Within DFT-r2SCAN, a Be interstitial defect (Be_i) in Mn2FeGe3 (Cmmm, no. 65) is found to have a total magnetic moment of the cell with one extra Be atom relative to the pristine cell of 3.44 μ_B.